Computed values

AuNiBi (space group #216), Al atom occupying a Ni lattice site, sublattice concentration 1/8; HSE06 (remark: doubtful); DOS near EF (about ±0.4 eV): 0.361 states/eV per atom